Simulation summary

r2SCAN+rVV10 gives ordered TiTe$_{0.5}$Se$_{1.5}$ (Pm, No. 6) a V$_{zz}$(Te) of -15.7 ×10²¹ V/m² and a Te-site field-gradient asymmetry parameter of 0.94.
r2SCAN+U predicts that CrVO4-type vanadium(III) phosphate has a V 3d electron count per atom (filled states) of 3.1, a V 3d-band center vs. VBM (occupied states) of -2.24 eV, a P 3p electron count per atom (filled states) of 1.0, a P 3p-band center vs. VBM (occupied states) of -6.71 eV, an O 2p electron count per atom (filled states) of 5.0 and an O 2p-band center vs. VBM (occupied states) of -4.45 eV.
r2SCAN meta-GGA predicts that AgBiO(AsO4) (C2/c) has a silver 4d density of states at the Fermi energy per eV per silver atom of 0.32, a bismuth 6s density of states at the Fermi energy per eV per bismuth atom of 0.19, a bismuth 6p density of states at the Fermi energy per eV per bismuth atom of 0.025, an arsenic 4s density of states at the Fermi energy per eV per arsenic atom of 0.004, an arsenic 4p density of states at the Fermi energy per eV per arsenic atom of 0.011 and an oxygen 2p density of states at the Fermi energy per eV per oxygen atom of 0.14.
r2SCAN meta-GGA predicts that Cm2Tc2O7 (Fd-3m) has an E$_{hull}$ of 0.0 meV/atom, an atomization energy per atom of 6.22 eV/atom, a density of 9.45 g cm⁻³, a M$_{tot}$ of 0.00 μB per formula unit and a formation energy with SOC of -2.571 eV/atom.
r2SCAN shifted to the HSE06 gap predicts that RbK(NO3)2 (C2/c) has a refractive index n (λ → ∞) of 1.51, an optical dielectric constant of 2.27, a real part of the complex refractive index at 589 nm of 1.52, a double refraction at long wavelengths of 0.236, an optical birefringence at 589 nm of 0.253 and an Abbe value of 44.
r2SCAN meta-GGA gives YPd2 (Cmcm) a mean Bader charge on yttrium atoms of 1.69 e and a mean Bader charge on palladium atoms of -0.85 e.
r2SCAN meta-GGA predicts that As$_3$Au$_4$Ba (P4/mmm, No. 123) has an intraband plasma frequency of 3.60 eV, a Fermi-surface rms average of v$_F$ of 6.23 ×10⁵ m/s, a ρ$_0$ × λ of 24.4 ×10⁻¹⁶ Ω m², a smallest intraband plasma frequency of 3.19 eV, a maximum Drude plasma frequency of 3.79 eV and a ρ × λ (best axis) of 22.6 ×10⁻¹⁶ Ω m².
HSE06 hybrid DFT predicts that AtKMgNiO$_6$ (P312, No. 149) has a theoretical bandgap of 2.4 eV.